First-principles data

r2SCAN + SOC gives positive charge carriers (holes) in monoclinic Al4GeO8 [C2/m, no. 12] (remark: The holes are so heavy that they may hop rather than move in bands, which the calculation assumes) a Seebeck coefficient at 600 K (doping 1e+18 per cm³) of 769 μV/K, a Seebeck coefficient at 600 K (doping 1e+19 per cm³) of 571 μV/K, a Seebeck coefficient at 600 K (doping 1e+20 per cm³) of 373 μV/K and a Seebeck coefficient at 600 K (doping 1e+21 per cm³) of 174 μV/K.
r2SCAN predicts that monoclinic BaTi2O5 (barium dititanate) [C2/m, no. 12] has a bulk modulus of 133 GPa.
r2SCAN+rVV10 and r2SCAN predicts that tetragonal CuInSe4Si [I-4, no. 82] has a mean longitudinal polar phonon of 25 meV.
r2SCAN+rVV10 gives PtS2 [R-3m] a mean on site force constant (Pt) of 353 N/m and a mean on site force constant (S) of 180 N/m.
HSE06 + SOC predicts that negative charge carriers (e⁻) in hexagonal BaMgSiO4 (barium magnesium orthosilicate) [P63, no. 173] has a Seebeck coefficient at 900 K (doping 1e+18 per cm³) of -544 μV/K, a Seebeck coefficient at 900 K (doping 1e+19 per cm³) of -348 μV/K and a Seebeck coefficient at 900 K (doping 1e+20 per cm³) of -164 μV/K.
r2SCAN gives orthorhombic NbPt2 [Immm, no. 71] a plasma energy (a) of 8.4 eV, a plasma energy (b) of 5.9 eV and a plasma energy (c) of 3.8 eV.
r2SCAN + SOC predicts that positive charge carriers (holes) in monoclinic ClInS4Sb2 [C2/m, no. 12] has a Seebeck coefficient at 600 K (doping 1e+18 per cm³) of 700 μV/K, a Seebeck coefficient at 600 K (doping 1e+19 per cm³) of 502 μV/K, a Seebeck coefficient at 600 K (doping 1e+20 per cm³) of 308 μV/K and a Seebeck coefficient at 600 K (doping 1e+21 per cm³) of 142 μV/K.
r2SCAN + SOC predicts that positive charge carriers (holes) in orthorhombic MoO2Cl2·H2O [Pmn21, no. 31] has a Seebeck coefficient at 900 K (doping 1e+18 per cm³) of 880 μV/K, a Seebeck coefficient at 900 K (doping 1e+19 per cm³) of 681 μV/K, a Seebeck coefficient at 900 K (doping 1e+20 per cm³) of 483 μV/K and a Seebeck coefficient at 900 K (doping 1e+21 per cm³) of 285 μV/K.